The (110) surface of LaSi2 in P42/mmc was studied in r2SCAN, where its work function equals 3.50 eV.
Within PBEsol, a (0001) slab of Hf3Sn in P6_3/mmc is found to have a work function of 4.29 eV.
The (0001) surface of Zr5N6 in P-3m1 was studied in r2SCAN, where its work function equals 5.31 eV.
Within r2SCAN, a (101) slab of Sc2WAl3 in Cmcm is found to have a work function of 3.78 eV.
Within r2SCAN+rVV10, a (0001) slab of Na4Hf3Be8 in R-3m is found to have a work function of 2.65 eV.
Within r2SCAN, a (130) slab of Sc3Ti2Ge3 in Cmcm is found to have a work function of 3.71 eV.
Within r2SCAN, a (210) slab of Ti3Pt in Pm-3n is found to have a work function of 3.94 eV.
A (01-12) slab of Ba6AgS5 in P-3m1 was studied in r2SCAN+rVV10, where its work function equals 2.27 eV.